| Compound | Symmetry | Method | Electronic density of states near the Fermi level (within about 0.2 eV) [states/eV per atom] |
|---|---|---|---|
| tetragonal Sc$_{5}$PdGe$_{4}$ | P4/mmm | WC | 0.787 |